MoReS4, sheet, +0.8% biaxial strain in its plane
functional: DFT-PBE
WF: 4.43 eV

HfSnSe2Te2, sheet, +4% uniaxial strain in its plane, at right angles to a shortest lattice vector, other dimensions held
functional: DFT-PBEsol
remark: doubtful
WF: 5.63 eV

Mo1 Se1 Te1, atomically thin sheet
functional: DFT (LDA)
WF: 4.87 eV

S4 Sn1 Ta1, atomically thin sheet, -0.75% in-plane uniaxial strain perpendicular to the shortest lattice vector
functional: DFT-PBEsol
WF: 5.48 eV

GeSb2Se4, sheet, +1% biaxial strain in its plane
functional: rev-vdW-DF2
remark: doubtful
WF: 5.87 eV

Zr4Se3S3Te2, sheet
functional: DFT (LDA)
remark: doubtful
WF: 5.55 eV

Al2 S4 Zn1, atomically thin sheet
functional: MS2
remark: doubtful
WF: 3.03 eV

S2 Se2 Sn1 Zr1, atomically thin sheet, at the lattice parameters of SnPtS₂Se₂
functional: WC
WF: 5.92 eV